{"compound": "amorphous SiO2 with 4.1 OH per nm²", "system": "band of the bend of OH bonded to Si (mixed with the Si-O stretch of OH bonded to Si; motion of the slab's own bonds; the highest in wavenumber of 4 such; one mode per cell) at the reacting site after the step O-H* + O-MoCl4* → (O)2MoCl3* + HCl (earlier: MoCl5 binds at O-H and loses Cl as HCl), 1.5 nm² cell", "method": "r2SCAN+rVV10", "remark": "not checked against measurements; one small patch, and a learned potential made the glass; the product may have lower forms", "integrated IR absorption intensity per cell, polarised along the surface normal [km/mol]": 2.4}
{"compound": "otherwise Cl-passivated Si(001)-(2×1) surface", "system": "band of the Si-Cl stretch of Cl bonded to Si (one mode per cell) at the reacting site after the step AsCl3(g) → AsCl2* + Cl* (at the two atoms of one dimer (bare Si and bare Si)), in-plane cell area of 2.4 nm²", "method": "rev-vdW-DF2", "remark": "not checked against measurements; the product may have lower forms", "integrated IR absorption intensity per cell, polarised along the surface normal [km/mol]": 7.0}
{"compound": "otherwise hydrogen-terminated Ge(110) surface", "system": "band of the Ge-H stretch of GeH bonded to three Ge (one mode per cell) at the reacting site before the step SiH3CH3(g) → SiH2CH3* + H* (at two bonded surface atoms (bare Ge and bare Ge)), in-plane cell area of 1.4 nm²", "method": "rev-vdW-DF2", "remark": "not checked against measurements", "integrated IR absorption intensity per cell, polarised along the surface normal [km/mol]": 14}
{"compound": "β-Si3N4(0001) (NH2: 6.0 nm⁻², NH: 6.0 nm⁻²)", "system": "band of the skeletal bend at CH bonded to two C and Hf (mixed with the skeletal bend at Hf bonded to five C and three N; bend of CH bonded to two C and Hf; the higher in wavenumber of 2 such; 2 modes per cell) at the reacting site after the step N-H* + HfCp(NMe2)3 → N-Hf(C5H5)(NMe2)2* + HNMe2, in-plane cell area of 1.5 nm²", "method": "r2SCAN+rVV10", "remark": "not checked against measurements; the product may have lower forms", "integrated IR absorption intensity per cell, polarised along the surface normal [km/mol]": 0.1}
{"compound": "hydroxylated (001) surface of monoclinic HfO2 with 7.6 bridging OH groups per nm²", "system": "band of the rock of CH3 bonded to Si (mixed with the antisymmetric Si-C stretch of CH3 bonded to Si; the 3rd highest in wavenumber of 3 such; 2 modes per cell) at the reacting site after the step O-H* + SiMe3(NMe2) → O-SiMe3* + HNMe2, in-plane cell area of 1.1 nm²", "method": "rev-vdW-DF2", "remark": "not checked against measurements; the product may have lower forms", "integrated IR absorption intensity per cell, polarised along the surface normal [km/mol]": 0.4}
{"compound": "hydroxylated α-Al2O3(0001) with a bridging OH density of 15.3 nm⁻²", "system": "band of the symmetric Mo-F stretch of F bonded to Mo (mixed with the bend of OH bonded to two Al; one mode per cell) at the reacting site after the step O-MoF5* + H2O → O-MoF4(OH)* + HF (earlier: MoF6 binds at O-H and loses F as HF), in-plane cell area of 1.4 nm²", "method": "r2SCAN+rVV10", "remark": "not checked against measurements; the product may have lower forms; less sure, as it couples to atoms that were held", "integrated IR absorption intensity per cell, polarised along the surface normal [km/mol]": 37}